First-principles data

N-substituted o-Hf0.5Zr0.5O2 (Pca2₁, polar) with N on 3.12% of anion sites and compensating vacancies on 1.56% of O sites, (111) film, +2% biaxial strain, Hf16Zr16O61N2 SQS cell, homogeneous polarization switching via the tetragonal phase; r²SCAN+rVV10; V/N_cation at the transition state: 34.15 Å^3; calculated bandgap energy (at the transition state): 3.83 eV